MoO2Cl2 adsorbed on hydroxylated monoclinic HfO2(-111), with 2.3 terminal OH and 2.3 bridging OH per nm², coverage 0.76 per nm², intact by r²SCAN+rVV10 (remark: not checked against measurements) => ΔE_ads (negative means binding) -2.41 eV
PH3 adsorbed on Co/Si-terminated CoSi2(110) by RPBE//rev-vdW-DF2 (remark: the same calculation in rev-vdW-DF2 missed its lab check) => binding energy to the surface (negative if bound) -0.91 eV
acetylacetone (enol) adsorbed on α-cristobalite SiO2(101) with 4.9 F per nm², associative (non-dissociative) adsorption at 0.61 nm⁻² by ωB97M-V//r²SCAN+rVV10 (remark: not checked against measurements) => ΔE_ads (negative means binding) -0.59 eV
SiH₃N(CH₃)₂ adsorbed at the Ni-terminated (100) face of δ-Ni₂Si, with axes b < a < c by r²SCAN+rVV10//rev-vdW-DF2 (remark: the same calculation in rev-vdW-DF2 missed its lab check; some starts fell apart, so it may be short-lived) => binding energy to the surface (negative if bound) -2.56 eV, formation energy relative to CH₄(g), NH₃(g), SiH₄(g) and H₂(g) -0.70 eV
IrH(PF₃)₄ on CO-precovered Ir(111) (5.6 CO/nm²), 1.61 nm² surface supercell by RPBE//rev-vdW-DF2 (remark: the same calculation in rev-vdW-DF2 missed its lab check on clean surfaces; an adsorbed state may be short-lived) => binding energy to the surface (negative if bound) 0.57 eV, coverage-induced change in adsorption energy from the clean surface (positive if weaker) 0.12 eV
MeNH2 adsorbed on Ru(0001), with a full layer of H in fcc hollows, associative (non-dissociative) adsorption at 0.99 nm⁻² by r²SCAN+rVV10 (remark: not checked against measurements) => ΔE_ads (negative means binding) -0.61 eV
HCl on the clean diamond(100)-(2×1) surface with symmetric dimers, associative (non-dissociative) adsorption at 0.99 nm⁻² by HSE06-D3//r²SCAN+rVV10 (remark: the same calculation in r2SCAN+rVV10 missed its lab check; at best metastable, as a reacted form is lower in r2SCAN+rVV10) => ΔE_ads (negative means binding) -0.22 eV
CoCp(CO)2 adsorbed on Si(100)-(2×1), with one Cl on each dimer atom, associative (non-dissociative) adsorption at 0.85 nm⁻² by r²SCAN+rVV10 (remark: not checked against measurements) => ΔE_ads (negative means binding) -0.45 eV